Computed values

SiGe7 in I-42m / GFN1-xTB (tight binding) (remark: doubtful: the gap is so narrow that the bands may be crossed or inverted) / calculated bandgap energy 0.13 eV
C11b TaNi₂, pressure: 15 GPa / r2SCAN / calculated bandgap energy 0.00 eV
SnSiO₄ in No. 166 / HSE06 / calculated bandgap energy 3.35 eV
MgCuO₂ in No. 129, in the unit cell of MgSnO₂ / rev-vdW-DF2 / calculated bandgap energy 0.00 eV